Computed values

polar orthorhombic (Pca21) ZrO2 with Ga on 12.5% of the cation sites and compensating vacancies on 3.12% of the O sites, clamped to the polar phase's (001) plane at +2% biaxial strain, in its own lowest orientation, one quasi-random Zr28Ga4O62 cell by r²SCAN+rVV10 (remark: the best-oriented polar phase is strongly distorted) => volume/cation 34.42 Å^3, in-plane film stress, averaged over the two in-plane directions (tensile > 0) 4.8 GPa
polar orthorhombic (Pca21) ZrO$_{2}$ with Zn on 6.25% of the cation sites and Mo on 6.25% of the cation sites, all stresses relaxed to zero, one SQS model Zr$_{28}$Zn$_{2}$Mo$_{2}$O$_{64}$, homogeneous (not domain-wall) switching with polar and spacer layers swapped by r²SCAN+rVV10 => V‡ per cation site 34.06 Å^3, calculated electronic band gap (at the transition state) 2.1 eV
polar orthorhombic (Pca21) ZrO$_{2}$ with La on 3.12% of the cation sites and V on 3.12% of the cation sites, zero stress, single Zr$_{30}$LaVO$_{64}$ SQS, lowest-energy unconstrained switching path found, 32 f.u. reversed by r²SCAN+rVV10 => V‡ per cation site 34.32 Å^3, calculated electronic band gap (at the transition state) 2.6 eV
(Ca, Ti) co-doped layered hexagonal GaN with 16.7% Ca and 16.7% Ti on the cation sites, layers held flat, Ga$_{32}$Ca$_{8}$Ti$_{8}$N$_{48}$ SQS supercell, one configuration, coherent with wurtzite (0001) at +2% biaxial strain by r²SCAN+rVV10 => volume/cation 23.31 Å^3, c/a axial ratio 1.412, in-plane film stress, averaged over the two in-plane directions (tensile > 0) -9.2 GPa
Zn/Hf co-doped zinc-blende Al$_{0.67}$Sc$_{0.33}$N (2.08% Zn and 2.08% Hf, as fractions of cation sites), no applied stress, one SQS realization with cell contents Al$_{30}$Sc$_{16}$HfZnN$_{48}$ by r²SCAN+rVV10 => volume/cation 23.50 Å^3
vacancy-compensated La-doped Pca2₁ ZrO$_{2}$, La on 6.25% of cation sites and vacancies on 1.56% of O sites, (001) film, equibiaxial strain -1%, one SQS realization (Zr$_{30}$La$_{2}$O$_{63}$), lowest unconstrained path found for polarization switching in 32 f.u. by r²SCAN+rVV10 => V‡ per cation site 34.20 Å^3, calculated electronic band gap (at the transition state) 4.0 eV
polar orthorhombic (Pca21) Hf0.5Zr0.5O2 with Ca on 6.25% of the cation sites and compensating vacancies on 3.12% of the O sites, (111) film at 0% biaxial strain, one quasi-random Hf15Zr15Ca2O62 cell, lowest unconstrained path found for polarization reversal in 32 formula units by r²SCAN+rVV10 => V‡ per cation site 33.67 Å^3, calculated electronic band gap (at the transition state) 4.0 eV
Be/Si co-doped zinc-blende AlN (16.7% Be and 16.7% Si, as fractions of cation sites), no applied stress, one SQS realization with cell contents Al$_{32}$Be$_{8}$Si$_{8}$N$_{48}$ by r²SCAN+rVV10 => volume/cation 19.48 Å^3
antipolar orthorhombic (Pbca) HfO2 with La on 12.5% of the cation sites and compensating vacancies on 3.12% of the O sites, clamped to the polar phase's (111) plane at 0% biaxial strain, in its own lowest orientation, one quasi-random Hf28La4O62 cell by r²SCAN+rVV10 => volume/cation 34.38 Å^3, in-plane film stress, averaged over the two in-plane directions (tensile > 0) 0.7 GPa
HfO$_{2}$ in the tetragonal P42/nmc structure with Y replacing 6.25% of the cations and H replacing 3.12% of the anions, no applied stress, one SQS realization with cell contents Hf$_{30}$Y$_{2}$O$_{62}$H$_{2}$ by r²SCAN+rVV10 => volume/cation 33.15 Å^3
vacancy-compensated Gd-doped Pca2₁ HfO$_{2}$, Gd on 12.5% of cation sites and vacancies on 3.12% of O sites, (001)-oriented film at 0% epitaxial strain, biaxial, one Hf$_{28}$Gd$_{4}$O$_{62}$ special quasirandom structure, uniform switching through the Pbcm phase, oxygen ions passing through the cation planes by r²SCAN+rVV10 (remark: 4f levels left out) => V‡ per cation site 33.60 Å^3, calculated electronic band gap (at the transition state) 3.8 eV
wurtzite AlN with Mg on 16.7% of the cation sites and Si on 16.7% of the cation sites, (0001) film at 0% biaxial strain, one quasi-random Al32Mg8Si8N48 cell, uniform polarization reversal through the layered hexagonal structure by r²SCAN+rVV10 => V‡ per cation site 18.68 Å^3, c/a at the transition state 1.426, calculated electronic band gap (at the transition state) 3.6 eV
vacancy-compensated Sc-doped Pca2₁ HfO$_{2}$, Sc on 6.25% of cation sites and vacancies on 1.56% of O sites, coherent with the (111) plane of the polar phase at 0% biaxial strain, in its own most stable orientation, one SQS supercell (Hf$_{30}$Sc$_{2}$O$_{63}$) by r²SCAN+rVV10 => volume/cation 33.16 Å^3, in-plane film stress, averaged over the two in-plane directions (tensile > 0) 0.2 GPa
vacancy-compensated Zn-doped Pca2₁ Hf$_{0.5}$Zr$_{0.5}$O$_{2}$, Zn on 3.12% of cation sites and vacancies on 1.56% of O sites, (001)-oriented film at +2% epitaxial strain, biaxial, one Zr$_{16}$Hf$_{15}$ZnO$_{63}$ special quasirandom structure, uniform switching through the Pbcm phase, oxygen ions passing through the cation planes by r²SCAN+rVV10 => V‡ per cation site 33.42 Å^3, calculated electronic band gap (at the transition state) 3.5 eV
vacancy-compensated Ca-doped Pca2₁ ZrO$_{2}$, Ca on 6.25% of cation sites and vacancies on 3.12% of O sites, (111) thin film under 0% biaxial strain, one quasirandom Zr$_{30}$Ca$_{2}$O$_{62}$ supercell by r²SCAN+rVV10 (remark: the polar phase is strongly distorted) => volume/cation 34.21 Å^3, average polar distortion amplitude per anion, measured from the fluorite positions 0.177 Å, in-plane film stress, averaged over the two in-plane directions (tensile > 0) 0.9 GPa
polar orthorhombic (Pca21) Hf$_{0.5}$Zr$_{0.5}$O$_{2}$ with La on 6.25% of the cation sites and Ta on 6.25% of the cation sites, (001)-oriented film at +2% epitaxial strain, biaxial, one Hf$_{14}$Zr$_{14}$La$_{2}$Ta$_{2}$O$_{64}$ special quasirandom structure, uniform switching through the Pbcm phase, oxygen ions passing through the cation planes by r²SCAN+rVV10 => V‡ per cation site 33.98 Å^3, calculated electronic band gap (at the transition state) 3.9 eV
vacancy-compensated Ho-doped Pca2₁ Hf$_{0.5}$Zr$_{0.5}$O$_{2}$, Ho on 6.25% of cation sites and vacancies on 1.56% of O sites, all stresses relaxed to zero, one SQS model Hf$_{15}$Zr$_{15}$Ho$_{2}$O$_{63}$, homogeneous (not domain-wall) switching with polar and spacer layers swapped by r²SCAN+rVV10 (remark: 4f levels left out) => V‡ per cation site 33.84 Å^3, calculated electronic band gap (at the transition state) 4.1 eV
layered hexagonal (held flat) ZnO with Li on 4.17% of the cation sites and B on 4.17% of the cation sites, stress-free, one quasi-random Zn44Li2B2O48 cell by r²SCAN+rVV10 => volume/cation 22.08 Å^3, c/a axial ratio 1.353
polar orthorhombic (Pca21) Hf$_{0.5}$Zr$_{0.5}$O$_{2}$ with Y on 3.12% of the cation sites and P on 3.12% of the cation sites, all stresses relaxed to zero, one SQS model Hf$_{15}$Zr$_{15}$YPO$_{64}$, homogeneous (not domain-wall) switching with polar and spacer layers swapped by r²SCAN+rVV10 (remark: the band's highest image may be no saddle; another path to the same state is lower) => V‡ per cation site 36.34 Å^3, calculated electronic band gap (at the transition state) 4.6 eV
vacancy-compensated Ba-doped Pca2₁ Hf$_{0.5}$Zr$_{0.5}$O$_{2}$, Ba on 3.12% of cation sites and vacancies on 1.56% of O sites, (001) film, -1% biaxial strain, Zr$_{16}$Hf$_{15}$BaO$_{63}$ SQS cell, homogeneous polarization switching with polar and spacer layers interchanged by r²SCAN+rVV10 => V‡ per cation site 33.45 Å^3, calculated electronic band gap (at the transition state) 4.3 eV
cubic zinc-blende ZnO with Si substituted on 2.08% of the cation sites and 2.08% of the cation sites left vacant for charge compensation, no applied stress, one SQS realization with cell contents Zn$_{46}$SiO$_{48}$ by r²SCAN+rVV10 => volume/cation 23.27 Å^3
vacancy-compensated Sc-doped Pca2₁ Hf$_{0.75}$Zr$_{0.25}$O$_{2}$, Sc on 6.25% of cation sites and vacancies on 1.56% of O sites, stress-free, single Hf$_{23}$Zr$_{7}$Sc$_{2}$O$_{63}$ special quasirandom structure, collective polarization reversal through the nonpolar tetragonal intermediate by r²SCAN+rVV10 => V‡ per cation site 33.24 Å^3, calculated electronic band gap (at the transition state) 4.5 eV
zinc- and tin-codoped wurtzite GaN, with 12.5% and 12.5% of cation sites occupied, respectively, cell relaxed to zero stress, single Ga$_{36}$Zn$_{6}$Sn$_{6}$N$_{48}$ SQS, all units switched together via the layered hexagonal phase by r²SCAN+rVV10 => V‡ per cation site 23.22 Å^3, c/a at the transition state 1.425, calculated electronic band gap (at the transition state) 0.8 eV
wurtzite AlN with Li on 4.17% of the cation sites and P on 4.17% of the cation sites, stress-free, one quasi-random Al44Li2P2N48 cell, uniform polarization reversal through the layered hexagonal structure by r²SCAN+rVV10 => V‡ per cation site 19.40 Å^3, c/a at the transition state 1.289, calculated electronic band gap (at the transition state) 2.9 eV